Computed values

Zn3Si2GeS9, 2D slab; PBEsol (remark: doubtful: the cell and its end members may not have kept one structure); enthalpy of mixing from the two-dimensional end members ZnSiS3 and ZnGeS3 of the same structure type: -22.63 meV atom⁻¹